Simulation summary

Compound	Space group	Functional	Result
CrFe2Pt8	C2/m	r²SCAN	Cr 3d projected DOS at the Fermi level (states/eV per Cr atom) 0.80; Fe 3d projected DOS at the Fermi level (states/eV per Fe atom) 0.58; Pt 5d projected DOS at the Fermi level (states/eV per Pt atom) 0.59
Au5Zn2Al	Pbam	r²SCAN	Au 5d projected DOS at the Fermi level (states/eV per Au atom) 0.069; Zn 3d projected DOS at the Fermi level (states/eV per Zn atom) 0.005; Al 3p projected DOS at the Fermi level (states/eV per Al atom) 0.34
Ba7Al4Bi9	Pmmn	r2SCAN+rVV10	Ba 5d projected DOS at the Fermi level (states/eV per Ba atom) 0.006; Al 3p projected DOS at the Fermi level (states/eV per Al atom) 0.021; Bi 6s projected DOS at the Fermi level (states/eV per Bi atom) 0.004; Bi 6p projected DOS at the Fermi level (states/eV per Bi atom) 0.042
LaAl7	Fm-3m	r²SCAN	La 5d projected DOS at the Fermi level (states/eV per La atom) 0.78; La 4f projected DOS at the Fermi level (states/eV per La atom) 0.22; Al 3p projected DOS at the Fermi level (states/eV per Al atom) 0.38
MnCrVSe4	Cm	r²SCAN	Mn 3d projected DOS at the Fermi level (states/eV per Mn atom) 0.15; Cr 3d projected DOS at the Fermi level (states/eV per Cr atom) 0.23; V 3d projected DOS at the Fermi level (states/eV per V atom) 0.94; Se 4p projected DOS at the Fermi level (states/eV per Se atom) 0.24
Ti3P-type Nb3Si	-	r²SCAN	Nb 4d projected DOS at the Fermi level (states/eV per Nb atom) 0.68; Si 3p projected DOS at the Fermi level (states/eV per Si atom) 0.10
Fe2CuAl	I4/mmm	r²SCAN	Fe 3d projected DOS at the Fermi level (states/eV per Fe atom) 0.43; Cu 3d projected DOS at the Fermi level (states/eV per Cu atom) 0.078; Al 3p projected DOS at the Fermi level (states/eV per Al atom) 0.21
Ag8Au2Ga	C2/m	r²SCAN	Ag 4d projected DOS at the Fermi level (states/eV per Ag atom) 0.048; Au 5d projected DOS at the Fermi level (states/eV per Au atom) 0.069; Ga 4s projected DOS at the Fermi level (states/eV per Ga atom) 0.12; Ga 4p projected DOS at the Fermi level (states/eV per Ga atom) 0.58
Sc2Zr4In3C3	C2/c	r²SCAN	Sc 3d projected DOS at the Fermi level (states/eV per Sc atom) 0.62; Zr 4d projected DOS at the Fermi level (states/eV per Zr atom) 0.69; In 5s projected DOS at the Fermi level (states/eV per In atom) 0.041; In 5p projected DOS at the Fermi level (states/eV per In atom) 0.30; C 2p projected DOS at the Fermi level (states/eV per C atom) 0.082
Sr2Ir4InGa3	P-4m2	r²SCAN	Sr 4d projected DOS at the Fermi level (states/eV per Sr atom) 0.21; Ir 5d projected DOS at the Fermi level (states/eV per Ir atom) 0.40; In 5s projected DOS at the Fermi level (states/eV per In atom) 0.057; In 5p projected DOS at the Fermi level (states/eV per In atom) 0.28; Ga 4s projected DOS at the Fermi level (states/eV per Ga atom) 0.051; Ga 4p projected DOS at the Fermi level (states/eV per Ga atom) 0.31
Sr3Al3Si2	Cmcm	r²SCAN	Sr 4d projected DOS at the Fermi level (states/eV per Sr atom) 0.44; Al 3p projected DOS at the Fermi level (states/eV per Al atom) 0.30; Si 3p projected DOS at the Fermi level (states/eV per Si atom) 0.12
ScAu8Ga2	C2/m	r²SCAN	Sc 3d projected DOS at the Fermi level (states/eV per Sc atom) 0.42; Au 5d projected DOS at the Fermi level (states/eV per Au atom) 0.041; Ga 4s projected DOS at the Fermi level (states/eV per Ga atom) 0.059; Ga 4p projected DOS at the Fermi level (states/eV per Ga atom) 0.23